First-principles data

According to r2SCAN+rVV10, the etch step (*Si)2(*SiH)CH + H2O2(g) → (*Si)2CH(OH) + *SiH(OH) (H2O2 breaking the C-Si dimer bond; C in place of the reacting Si atom) on dimer-reconstructed Si(100)-(2×1) surface with each dimer atom capped by one H (in-plane supercell area: 1.18 nm2) has a length of the new C-O bond in the product of 1.45 Å and a length of the new Si-O bond in the product of 1.64 Å.